Calculations on Tl-site Hg in LaPdTl in P31m (1 in 9) with PBEsol yield a density of states N(E) averaged over approximately E$_F$ ± 0.4 eV of 0.655 states/eV per atom.

With HSE06, we obtain for Si-site Al in Pd$_5$SnSi in P4/mmm (1 in 4) a ΔE$_{sub}$ of 0.2 eV.